Simulation summary

| formula | symmetry | theory | result |
|---|---|---|---|
| BaPd$_{2}$In$_{2}$ | I4/mmm | r2SCAN | quadrupole coupling size (Pd) 115 MHz; highest NQR line (Pd) 34.4 MHz; field gradient Vzz (In) 3.27 ×10²¹ V/m²; field gradient's asymmetry (In) 0.00; quadrupole coupling size (In) 61.0 MHz; highest NQR line (In) 10.2 MHz |
| Na$_{2}$Ni$_{3}$Se$_{4}$ | Fmmm | r2SCAN | energy above hull 34 meV/atom; cohesive energy 3.53 eV/atom; density 4.88 g/cm³ |